First-principles data

crystal & case & method & remark & result \\
\hline
a-InGaZnO$_4$ obtained at a quenching rate of 270 K ps⁻¹ & H on metal at an O vacancy holding one H (charge -1; with two electrons trapped on metals) & LAK on r2SCAN geometries & such values missed their lab check, which had only other elements; a learned potential made the glass; most sites may ionize in a larger cell; some sites aren't minima in HSE06; most sites include a lasting rearrangement of the glass; most sites are probably less stable than at charge +1 & size of the quadrupole coupling C_Q of ²H (mean over the 4 sites where it's bonded to 1 In and 1 Ga) 0.074 MHz \\
In-Ga-O in the amorphous phase (In:Ga at. ratio 1:1) & hydroxyl's H at interstitial H (charge -1; with two electrons trapped on metals) & LAK on r2SCAN geometries & such values missed their lab check, which had only other elements; a learned potential made the glass; some sites may ionize in a larger cell; some sites aren't minima in HSE06; most sites include a lasting rearrangement of the glass; most sites are probably less stable than at charge +1 & average absolute value of C_Q(²H) across the 3 O–H sites whose O has 1 In and 1 Ga bonded neighbors 0.247 MHz; average absolute value of C_Q(²H) across the 3 O–H sites whose O has 1 In and 2 Ga bonded neighbors 0.211 MHz \\
amorphous Ga-Zn oxide (Ga:Zn = 1:2) & H on metal at an O vacancy holding one H (charge -1; with two electrons trapped on metals) & r2SCAN meta-GGA & such values missed their lab check, which had only other elements; a learned potential made the glass; some sites may ionize in a larger cell; some sites include a lasting rearrangement of the glass; most sites are probably less stable than at charge +1 & absolute ²H quadrupole coupling constant C_Q, averaged over 5 sites 0.070 MHz; ²H nuclear quadrupole coupling constant C_Q (absolute value, minimum over 5 sites) 0.050 MHz; largest ²H NMR quadrupolar coupling magnitude C_Q in a set of 5 sites 0.089 MHz; spread (1 s.d.) in the absolute value of the nuclear quadrupole coupling constant C_Q of ²H among 5 sites 0.018 MHz \\
Ga-Zn-O in the amorphous phase (Ga:Zn at. ratio 5:1) & H on metal at an O vacancy holding one H (charge -1; with two electrons trapped on metals) & LAK on r2SCAN geometries & such values missed their lab check, which had only other elements; a learned potential made the glass; most sites are probably less stable than at charge +1 & absolute ²H quadrupole coupling constant C_Q, averaged over 6 sites 0.097 MHz; ²H nuclear quadrupole coupling constant C_Q (absolute value, minimum over 6 sites) 0.069 MHz; largest ²H NMR quadrupolar coupling magnitude C_Q in a set of 6 sites 0.113 MHz; spread (1 s.d.) in the absolute value of the nuclear quadrupole coupling constant C_Q of ²H among 6 sites 0.018 MHz \\
a-In–Ga–Zn–O with cation ratio In:Ga:Zn = 2:1:3 & hydroxyl's H at interstitial H (charge +1) & LAK on r2SCAN geometries & such values missed their lab check, which had only other elements; a learned potential made the glass; some sites include a lasting rearrangement of the glass & absolute ²H quadrupole coupling constant C_Q, averaged over 8 sites 0.213 MHz; ²H nuclear quadrupole coupling constant C_Q (absolute value, minimum over 8 sites) 0.142 MHz; largest ²H NMR quadrupolar coupling magnitude C_Q in a set of 8 sites 0.281 MHz; spread (1 s.d.) in the absolute value of the nuclear quadrupole coupling constant C_Q of ²H among 8 sites 0.053 MHz \\
a-In–Ga–Zn–O with cation ratio In:Ga:Zn = 10:1:1 & H on metal at an O vacancy holding one H (charge -1; with two electrons trapped on metals) & HSE06 on r2SCAN geometries & such values missed their lab check, which had only other elements; a learned potential made the glass; most sites may ionize in a larger cell; some sites include a lasting rearrangement of the glass; most sites are probably less stable than at charge +1 & absolute ²H quadrupole coupling constant C_Q, averaged over 9 sites 0.053 MHz; ²H nuclear quadrupole coupling constant C_Q (absolute value, minimum over 9 sites) 0.038 MHz; largest ²H NMR quadrupolar coupling magnitude C_Q in a set of 9 sites 0.069 MHz; spread (1 s.d.) in the absolute value of the nuclear quadrupole coupling constant C_Q of ²H among 9 sites 0.012 MHz \\